Computed values

Ti2IrPdCu2Al2 in P-4m2 by DFT-r2SCAN -> mean Bader basin volume (Ti) 9.5 Å³, mean Bader basin volume (Ir) 26.4 Å³, mean Bader basin volume (Pd) 22.8 Å³, mean Bader basin volume (Cu) 14.8 Å³, mean Bader basin volume (Al) 7.3 Å³
Mg3Al14O24 in Cm by DFT-r2SCAN -> mean Bader basin volume (Mg) 5.0 Å³, mean Bader basin volume (Al) 3.3 Å³, mean Bader basin volume (O) 13.5 Å³
Nd2Co3Ge5 in Ibam by DFT-r2SCAN -> mean Bader basin volume (Nd) 18.6 Å³, mean Bader basin volume (Co) 14.1 Å³, mean Bader basin volume (Ge) 17.9 Å³
HfFe₂Pd₉ in P4/mmm by DFT-r2SCAN -> mean Bader basin volume (Hf) 12.2 Å³, mean Bader basin volume (Fe) 11.0 Å³, mean Bader basin volume (Pd) 16.1 Å³
YTiGe in I4/mmm by DFT-r2SCAN -> mean Bader basin volume (Y) 17.4 Å³, mean Bader basin volume (Ti) 15.0 Å³, mean Bader basin volume (Ge) 31.1 Å³
AcAg₄Cd₂ in I4/mmm by DFT-r2SCAN -> mean Bader basin volume (Ac) 25.4 Å³, mean Bader basin volume (Ag) 21.6 Å³, mean Bader basin volume (Cd) 19.9 Å³
Y₆RhP₂S₃ in C2/m by DFT-r2SCAN -> mean Bader basin volume (Y) 15.2 Å³, mean Bader basin volume (Rh) 31.3 Å³, mean Bader basin volume (P) 29.9 Å³, mean Bader basin volume (S) 28.2 Å³
MnScAlS₄ in Imma by DFT-r2SCAN -> mean Bader basin volume (Mn) 11.2 Å³, mean Bader basin volume (Sc) 10.0 Å³, mean Bader basin volume (Al) 5.6 Å³, mean Bader basin volume (S) 28.2 Å³
Sr₄Nb₃VO₁₂ in Im3̄m by r²SCAN+U -> mean Bader basin volume (Sr) 16.4 Å³, mean Bader basin volume (Nb) 9.1 Å³, mean Bader basin volume (V) 8.4 Å³, mean Bader basin volume (O) 13.1 Å³
ordered Rb₀.₅Li₀.₅BeCl₃ in R3̄ by r²SCAN+rVV10 -> mean Bader basin volume (Rb) 28.6 Å³, mean Bader basin volume (Li) 3.7 Å³, mean Bader basin volume (Be) 2.1 Å³, mean Bader basin volume (Cl) 36.0 Å³
HfMn in Fd3̄m by DFT-r2SCAN -> mean Bader basin volume (Hf) 18.3 Å³, mean Bader basin volume (Mn) 16.8 Å³
AgZn3Ga12 in C2/m by DFT-r2SCAN -> mean Bader basin volume (Ag) 19.4 Å³, mean Bader basin volume (Zn) 15.9 Å³, mean Bader basin volume (Ga) 17.8 Å³
Ag₃In in Pmm2 by DFT-r2SCAN -> mean Bader basin volume (Ag) 18.4 Å³, mean Bader basin volume (In) 18.6 Å³
Eu₃Gd(PO₄)₄ in Cm by DFT-r2SCAN -> mean Bader basin volume (Eu) 14.4 Å³, mean Bader basin volume (Gd) 13.8 Å³, mean Bader basin volume (P) 2.8 Å³, mean Bader basin volume (O) 14.6 Å³
ordered Mg₀.₅Cd₀.₅Te in Pmn2₁ by r²SCAN+rVV10 -> mean Bader basin volume (Mg) 7.6 Å³, mean Bader basin volume (Cd) 24.3 Å³, mean Bader basin volume (Te) 52.0 Å³
LaScZnGa in F4̄3m by DFT-r2SCAN -> mean Bader basin volume (La) 23.3 Å³, mean Bader basin volume (Sc) 14.0 Å³, mean Bader basin volume (Zn) 24.8 Å³, mean Bader basin volume (Ga) 29.0 Å³
Ta₅P₃ in Pnma by DFT-r2SCAN -> mean Bader basin volume (Ta) 14.5 Å³, mean Bader basin volume (P) 17.2 Å³
InGeMoO₆ in P4₂nm by r²SCAN+U -> mean Bader basin volume (In) 11.1 Å³, mean Bader basin volume (Ge) 6.2 Å³, mean Bader basin volume (Mo) 9.5 Å³, mean Bader basin volume (O) 12.1 Å³
SrThAs₂ in R3̄m by r²SCAN+rVV10 -> mean Bader basin volume (Sr) 19.8 Å³, mean Bader basin volume (Th) 23.3 Å³, mean Bader basin volume (As) 37.0 Å³
Tl3Bi2InTe6 in C2/m by r²SCAN+rVV10 -> mean Bader basin volume (Tl) 31.6 Å³, mean Bader basin volume (Bi) 27.0 Å³, mean Bader basin volume (In) 20.3 Å³, mean Bader basin volume (Te) 39.5 Å³
Sr5Pd2Bi5 in C2/m by r²SCAN+rVV10 -> mean Bader basin volume (Sr) 21.0 Å³, mean Bader basin volume (Pd) 27.6 Å³, mean Bader basin volume (Bi) 43.8 Å³
HfRu₂Zn in P4/mmm by DFT-r2SCAN -> mean Bader basin volume (Hf) 12.4 Å³, mean Bader basin volume (Ru) 18.3 Å³, mean Bader basin volume (Zn) 11.6 Å³
KTlSr2Cl6 in R3 by r²SCAN+rVV10 -> mean Bader basin volume (K) 21.9 Å³, mean Bader basin volume (Tl) 34.5 Å³, mean Bader basin volume (Sr) 18.8 Å³, mean Bader basin volume (Cl) 37.4 Å³
Ti₈GeSb₂ in C2/m by DFT-r2SCAN -> mean Bader basin volume (Ti) 14.2 Å³, mean Bader basin volume (Ge) 22.9 Å³, mean Bader basin volume (Sb) 27.7 Å³